Computed values

When an unsupported 6-cation-layer ZrO2 (101) slab cleaved from the tetragonal P42/nmc phase (3.6 × 3.6 × 5.2 Å cell setting, bare surfaces, 2 Zr replaced by Sm in the 2nd cation layer and 1 O removed from the slab per 45 Å² cell) is calculated with r²SCAN on r²SCAN+rVV10 geometries (remark: the same calculation in r2SCAN+rVV10 missed its lab check; the doped film is only metastable with the dopants in the middle), the energy of segregation from the centre of the film (negative if favourable) is -0.431 eV per Sm.